Calculated properties

With r2SCAN (VASP), we obtain for Zn replacing Ga at the coherent twin interface with (111) twin plane in GaP (gallium phosphide) in F4̄3m (a rotation twin, charge -1) a Bader charge of Zn (on the site nearest the fault plane) of 0.6 e, a shortest Zn-P distance (on the site nearest the fault plane) of 2.353 Å, a displacement of Zn off its site (on the site nearest the fault plane) of 0.01 Å, a Bader charge of Zn (far from the fault) of 0.6 e, a shortest Zn-P distance (far from the fault) of 2.350 Å and a displacement of Zn off its site (far from the fault) of 0.02 Å.